First-principles data

- ordered Hf₀.₂₅Zr₀.₂₅Ti₀.₅S₂ [Pm]: PBEsol+U computed direct gap E_g,dir 0.792 eV